Simulation summary

Bi₃SbSe₆, nanosheet | LDA (remark: doubtful) | hole eff. mass (directional harmonic avg.): 0.726 m_0
Ga₃P₂As (Cc) | PBE | hole eff. mass (directional harmonic avg.): 0.145 m_0
Al4S3Se3 (P2/m) | PBE+D3(BJ) (remark: doubtful) | hole eff. mass (directional harmonic avg.): 0.462 m_0
rock-salt CsF (Fm-3m) | PBEsol | hole eff. mass (directional harmonic avg.): 1.805 m_0
BiTeCl (P6₃mc), +0.75% strain applied along the [0001] axis | rVV10 | hole eff. mass (directional harmonic avg.): 0.667 m_0 | strain energy E_s: 0.119 meV/atom | uniaxial tensile stress (negative in compression): 0.154 GPa
MgSnGe₂N₄ (Cm) | r2SCAN | hole eff. mass (directional harmonic avg.): 0.861 m_0
TiSiO₄ (C2), (010) biaxial strain, ε = -1% | optB88-vdW (remark: doubtful) | hole eff. mass (directional harmonic avg.): 2.181 m_0
BaSr2Ti3O9 (P-3m1) | LDA | hole eff. mass (directional harmonic avg.): 1.123 m_0
Mg₃ZnSe₄ (Cmmm) | r2SCAN (remark: doubtful) | hole eff. mass (directional harmonic avg.): 0.599 m_0
SnZnO₂ (Pm) | PBE | hole eff. mass (directional harmonic avg.): 2.363 m_0
GeBiSb₃S₇ (P3m1) | PBE (remark: doubtful) | hole eff. mass (directional harmonic avg.): 0.508 m_0
NaCdHBr₂ (Pmmm), keeping the NaZnHBr₂ lattice | PBEsol+D3(BJ) | hole eff. mass (directional harmonic avg.): 0.695 m_0
YScAlN₃ (P3m1) | r2SCAN | hole eff. mass (directional harmonic avg.): 0.443 m_0
Li₂SbNbO₆ (R-3), uniaxial strain ∥ [11-20]: +2%, transverse dimensions constant | r2SCAN | hole eff. mass (directional harmonic avg.): 2.172 m_0
GaAl₄As₄P (R3m) | PBEsol | hole eff. mass (directional harmonic avg.): 0.229 m_0
Li2TaAsO6 (R-3) | PBE | hole eff. mass (directional harmonic avg.): 2.516 m_0